Simulation summary

With r2SCAN, we obtain for a neutral Sn vacancy defect in SnSi3C2Ge2 (C2) (32-atom supercell, elemental reference states) (remark: doubtful) a formation energy of 2.2 eV.
With HSE06, we obtain for a (10-10) film of barium oxide (thickness: approx. 8 Å) a theoretical band gap of 2.6 eV.